Computed values

non-crystalline GeSe2, reaction Se-Se + CH3OH → Se-OCH3 + H-Se of one molecule with one Se-Se bond, at one 2.34 Å bond picked as typical, with the attacked Se bonded to 1 Se and 1 Ge, and the leaving Se to 1 Se and 1 Ge at an angle of 98° to the bond, with the molecule beside it, before it reacts by r2SCAN+rVV10 (remark: a learned potential made the glass) → interatomic distance between the attacked and leaving selenium atoms 2.34 angstrom, Se(attacked)–O(molecule) distance 3.41 angstrom, distance between the O of the molecule and the transferred H 0.97 angstrom, r(leaving Se···transferred H) 5.12 angstrom